Calculated properties

The (10-10) surface of GaVC2 (P63mc) (8.6 Å film) was studied in GGA-PBE, where its electron affinity equals 3.60 eV.

Within PW91, P substituting for N in δ′-NbN (P63/mmc) (25% P) is found to have a N(E) within ~0.4 eV of EF of 0.401 states/eV per atom.

A Mo-on-W substitution (site 2 of 2) in Si8 Ta1 W3 (P4/mmm) (1 in 6) was studied in GGA-PBEsol, where its N(E) within ~0.4 eV of EF equals 0.227 states/eV per atom.

Within PBE+D3, the neutral Se vacancy in ordered HgSe₀.₅Te₀.₅ (R3m) (28-atom cell, from the pure elements) is found to have a formation energy E_f of 1.04 eV.

Within PBE+D3(BJ), the Ba1 S3 Se1(001) surface (P2₁/m) (20.4 Å film) is found to have an ionisation energy of 4.64 eV.

Within GGA-PBE, Si2CGe (R3m) is found to have an E_form of 0.36 eV per atom.

B1 Ga1 N1 Sb1 (R3m) was studied in GGA-PBEsol, where its cell volume per atom equals 15.0 A^3/atom.

A Sb-on-S substitution in C1 Ge1 S1 Zn1 (I2₁2₁2₁) (1 in 8) was studied in GGA-PBEsol, where its lattice parameter a equals 4.867 angstrom, its length of lattice vector b equals 4.995 angstrom, its cell parameter along the c axis equals 10.38 angstrom, its average distance from the impurity site to the 4 nearest atoms equals 2.557 angstrom and its volumetric strain based on volume per atom equals 2.456 %.

Within r²SCAN, the Au1 Hf2(110) surface (I4/mmm) (11.3 Å film) is found to have a work function of 3.91 eV.

Within r²SCAN+D3(BJ), Al7 S2 Se6 Sn1 (P3m1) (close pair) is found to have a lattice parameter a of 7.514 angstrom, a cell parameter along the c axis of 16.47 angstrom and a shortest Sn···Sn pair distance d_min of 3.052 angstrom.

Within PET-OMat-S (machine-learned potential), In2Ga2AlPAs4 (Cm) is found to have a VRH shear modulus G of 33.07 GPa, an aggregate Young's modulus Y (VRH) of 83.42 GPa, a largest normal-mode wavenumber at the simulation cell's Brillouin-zone center of 370.4 cm-1, an excess enthalpy over a mechanical mixture of Imm2 Ga₄AlPAs₄ and Imm2 In₄AlPAs₄ of 8.249 meV/atom, a νH of 0.261 and a HV (empirical estimate) of 4.994 GPa.

Within GGA-PBEsol, a S-on-P substitution in F1 P1 Pb2 (R3̄m) (25% S) (remark: doubtful) is found to have a N(E) within ~0.4 eV of EF of 0.197 states/eV per atom.